DD-r2SCANH with spin-orbit coupling run on Ca3 Sn1 Te4 in P4/mmm finished: excess of the least direct gap over the band gap by DD-r2SCANH = 0.00 eV
DD-r2SCANH with spin-orbit coupling run on Cd1 Cu1 Ga1 S3 in Cm finished: excess of the least direct gap over the band gap by DD-r2SCANH = 0.00 eV
DD-r2SCANH with spin-orbit coupling run on Ag2 Cs1 K1 Te2 in P-3m1 finished: excess of the least direct gap over the band gap by DD-r2SCANH = 0.00 eV
DD-r2SCANH with spin-orbit coupling run on Ag1 Ga1 S3 Zn1 in P21 finished: excess of the least direct gap over the band gap by DD-r2SCANH = 0.00 eV
DD-r2SCANH with spin-orbit coupling run on Al1 Cu2 In1 Te4 in I-4 finished: excess of the least direct gap over the band gap by DD-r2SCANH = 0.00 eV
DD-r2SCANH with spin-orbit coupling run on As2 Ca2 O1 Sr2 in I4/mmm finished: excess of the least direct gap over the band gap by DD-r2SCANH = 0.01 eV
DD-r2SCANH with spin-orbit coupling run on Al1 Cu1 Mg2 Se4 in I-42m finished: excess of the least direct gap over the band gap by DD-r2SCANH = 0.00 eV
DD-r2SCANH with spin-orbit coupling run on Na1 S2 Y1 in R-3m finished: excess of the least direct gap over the band gap by DD-r2SCANH = 0.92 eV
DD-r2SCANH with spin-orbit coupling run on BaZrN2 in P4/nmm finished: excess of the least direct gap over the band gap by DD-r2SCANH = 0.00 eV
DD-r2SCANH with spin-orbit coupling run on Nb2 O5 in C2 finished: excess of the least direct gap over the band gap by DD-r2SCANH = 0.61 eV
DD-r2SCANH with spin-orbit coupling run on Tl3ScSe3 in P21/m finished: excess of the least direct gap over the band gap by DD-r2SCANH = 0.75 eV
DD-r2SCANH with spin-orbit coupling run on Ag1 Al1 Hg2 S4 in I-42m finished: excess of the least direct gap over the band gap by DD-r2SCANH = 0.03 eV